Calculated properties

We ran r2SCAN on Ti6AgIn (Pm-3) (at 1.5 GPa) (remark: doubtful: the average over energy may be far from the value at the Fermi level itself, and can even change the other way) and found that its DOS within ~0.2 eV of E_F is 0.967 states/eV per atom.

We ran WC on IrB2 (Pmmn) (at 20 GPa) and found that its DOS within ~0.2 eV of E_F is 0.257 states/eV per atom.

We ran LDA on nickel monogermanide (C2/m) (+0.5% biaxial strain in the (001) plane) and found that its DOS within ~0.2 eV of E_F is 0.407 states/eV per atom.

When Ti6Zn2C (Fm-3m) is calculated with PBEsol, the DOS within ~0.2 eV of E_F is 1.385 states/eV per atom.

When Rh2GaAs (Pmc2_1) is calculated with PBEsol, the DOS within ~0.2 eV of E_F is 0.495 states/eV per atom.

When InGaSb2 (P4/mmm) (+1% uniaxial strain along [110]) is calculated with PBEsol, the DOS within ~0.2 eV of E_F is 0.567 states/eV per atom and the mean Fermi velocity ⟨v_F⟩ is 8.840 10⁵ m/s.

When In3Te4 (R-3m) (+3% uniaxial strain along [0001], other dimensions held) is calculated with HSE06+D3(BJ), the DOS within ~0.2 eV of E_F is 0.181 states/eV per atom, the E(ε) − E(0) is 4.033 meV atom⁻¹ and the uniaxial tensile stress (negative in compression) is 1.359 GPa.

We ran HISS on AuZnGa2 (Cmcm) and found that its DOS within ~0.2 eV of E_F is 0.228 states/eV per atom.

We ran BEEF-vdW on LiAuBi2Se4 (P2/m) and found that its DOS within ~0.2 eV of E_F is 0.099 states/eV per atom.

We ran PBEsol on TaZrCoSi2 (C2/m) and found that its DOS within ~0.2 eV of E_F is 0.482 states/eV per atom.

We ran r2SCAN on HfCoGa2 (Cmcm) and found that its DOS within ~0.2 eV of E_F is 0.417 states/eV per atom, its modulus of rigidity (Hill average) is 80.94 GPa, its E_Hill is 207.2 GPa, its isotropic Poisson ratio (VRH) is 0.280, its aggregate compressional wave velocity V_P is 5.019 km/s and its polycrystalline transverse sound velocity is 2.776 km/s.

We ran optB86b-vdW on ZrNiSi3 (Cmmm) (at 12 GPa) and found that its DOS within ~0.2 eV of E_F is 0.204 states/eV per atom.